{"compound": "AgMgF₅ (silver magnesium fluoride)", "space_group": "C2/c", "method": "r2SCAN", "ρ_calc [g cm⁻³]": 4.04, "E_compound − E_competing phases [meV atom⁻¹]": 19, "cohesion energy [eV/atom]": 3.57}
{"compound": "CsN₆Rb", "space_group": "P4/nbm", "method": "r2SCAN", "total magnetic moment per atom [Bohr magnetons per atom]": 0.00}
{"compound": "NaLuF4", "space_group": "I41/amd", "method": "r2SCAN", "ρ_calc [g cm⁻³]": 6.05, "E_compound − E_competing phases [meV atom⁻¹]": 18, "cohesion energy [eV/atom]": 5.42}
{"compound": "Hf2InN", "space_group": "P63/mmc", "method": "r²SCAN+rVV10", "calculated band gap [eV]": 0.00}